First-principles data

Q: What does r²SCAN and r²SCAN+rVV10 give for Ag2GaSbSe4 in I-4?
A: The largest electrons' part of the Pockels coefficient is 3.07 pm/V.

Q: What does r²SCAN and r²SCAN+rVV10 give for Ba2InSbSe5 in Cmc21?
A: The largest electrons' part of the Pockels coefficient is 0.90 pm/V.

Q: What does r²SCAN give for Ba2SrTi3O9 in Cmm2?
A: The largest electrons' part of the Pockels coefficient is 1.99 pm/V.

Q: What does r²SCAN and r²SCAN+U give for CaNiO3 in P63mc?
A: The largest electrons' part of the Pockels coefficient is 0.87 pm/V.